{"formula": "PbBrI", "sg": "C2/m", "xc": "DD-RSH-CAM", "calculated bandgap [eV]": 3.63}
{"formula": "GaIn4As4N", "sg": "Imm2", "xc": "PET-OMat-S (machine-learned potential)", "average volume per atom [Å3/atom]": 25.2}
{"formula": "monoclinic Cd2Sn2BiAs3", "sg": "C2, no. 5", "xc": "optB88-vdW", "remark": "doubtful: it includes the strain energy of another functional's geometry", "E_form [eV/atom]": -0.04}
{"formula": "orthorhombic Cs4H3Br", "sg": "Pmmm, no. 47", "xc": "vdW-DF3-opt2", "average volume per atom [Å3/atom]": 36.4}
{"formula": "hexagonal SrSi2", "sg": "P63/mmc, no. 194", "xc": "GGA-PBEsol", "remark": "without LO-TO splitting", "highest phonon wavenumber at q = 0 (without LO–TO splitting) [cm^-1]": 433}
{"formula": "tetragonal Rb3TlCl4", "sg": "I4/mmm, no. 139", "case": "(100) in-plane biaxial strain of -1.5%", "xc": "PET-OMat-S (machine-learned potential)", "average volume per atom [Å3/atom]": 35.9}
{"formula": "rhombohedral Zn2Al3GaO8", "sg": "R-3m, no. 166", "xc": "r²SCAN", "density [g/cm³]": 5.037, "average nearest-neighbour interatomic distance [Å]": 1.925, "lattice parameter a [Å]": 5.736, "unit cell dimension c [Å]": 14.21, "mean interatomic distance between gallium and its 6 nearest neighbouring atoms [Å]": 1.976, "mean interatomic distance between aluminum and its 6 nearest neighbouring atoms [Å]": 1.917}
{"formula": "ZnTi2Mo", "sg": "P4/mmm", "xc": "GGA-PBEsol", "average volume per atom [Å3/atom]": 15.3}